We ran r2SCAN+rVV10 on SnSbSe$_3$ (No. 160) and found that its formation energy is -0.32 eV per atom.
When a (111)-oriented surface of TaAs$_2$ (No. 12) is calculated with r2SCAN+rVV10, the surface energy is 1.63 J/m².
When Li2InGeO3N (Pmn21) is calculated with HSE06, the magnetic moment is 0.00 μB per atom.
When Al$_4$SiCN$_4$ (No. 36) is calculated with HSE06, the magnetic moment is 0.00 μB per atom.
We ran r2SCAN on Ce2O2Se (P-3m1) (temperature: 300) and found that its share of the heat-carrying phonons' scattering that is by four-phonon collisions at 300 K by the Boltzmann equation in r2SCAN is 5.0 % and its free path beyond which half of the heat is carried at 300 K by the Boltzmann equation in r2SCAN is 35.8 nm.
We ran r2SCAN on a (102)-oriented surface of KHg$_2$F$_5$ (No. 14) and found that its surface energy is 0.40 J/m².
When B2 NiAl (Pm-3m) is calculated with PBEsol, the mean linear thermal expansion at 300 K in the full quasi-harmonic approximation by PBEsol is 12.8 10⁻⁶/K and the share of the positive part of the expansion at 300 K that modes with a negative Grüneisen parameter cancel, by PBEsol is 0.00 %. Experiment gives NiAl (Pm-3m) a linear thermal expansion coefficient of 14.5 10⁻⁶/K (mean up to 600 C).
We ran HSE06 with spin-orbit coupling where it matters, over all directions on Ga$_2$Al$_7$As$_9$ (No. 185) (carriers: electrons) and found that its electron effective mass is 0.34 electron masses.
We ran r2SCAN on Li$_2$Cu$_5$S$_5$ (No. 160) and found that its contrast of the reflectance between polarisations at 633 nm is 8 points, its mean ε2 of the transitions between bands from 800 to 2500 nm is 9.7, its mean absorption of a small sphere in water from 700 to 1350 nm is 30.8 μm² per μm³ and its mean absorption of a small sphere in water from 400 to 700 nm is 13.0 μm² per μm³.
When Sc$_2$Si$_4$O$_{11}$ (No. 15) is calculated with HSEsol, the calculated band gap is 6.89 eV.
We ran PBEsol on Hf$_4$CN$_3$ (No. 123) and found that its density is 13.72 g/cm³, its energy above competing phases is 14 meV/atom and its states at Fermi level is 0.27 per eV per atom.
We ran r2SCAN+rVV10 on Ti$_2$PTe$_2$ (No. 166) and found that its magnetic moment is 0.00 μB per atom.
When Na$_{12}$Li$_4$Al$_4$GeTe$_{12}$ (No. 197) is calculated with Meep, on r2SCAN with the gap of HSE06, the wire-grid extinction ratio at 248 nm is 49.0 dB and the wire-grid transmittance at 248 nm is 42 %.
When Zn$_3$Sn$_4$O$_7$ (No. 36) is calculated with HSE06, the calculated least direct gap is 2.98 eV, the calculated band gap with spin-orbit coupling is 2.97 eV, the density is 5.41 g/cm³ and the energy above competing phases is 46 meV/atom.
When Cu$_2$AsO$_4$ (No. 2) is calculated with r2SCAN+U, the largest atomic moment is 0.73 μB, the magnetisation is 0.00 T and the lead of parallel spins over the best other order is -12 meV per magnetic atom.
When TaSi$_2$ (No. 139) is calculated with G0W0 from r2SCAN, the lifetime of electrons at 2 eV by G0W0 is 17.1 fs, the inelastic mean free path of electrons at 2 eV by G0W0 is 13.4 nm, the inelastic mean free path of electrons at 5 eV by G0W0 is 2.5 nm, the lifetime of holes at 2 eV by G0W0 is 8.9 fs and the inelastic mean free path of holes at 2 eV by G0W0 is 5.2 nm.